When D022 HfAl3 [I4/mmm] is calculated with r²SCAN, the ρλ perpendicular to the c-axis is 14.85 10⁻¹⁶ Ω m² and the ρλ figure of merit for c-axis transport is 15.74 10⁻¹⁶ Ω m².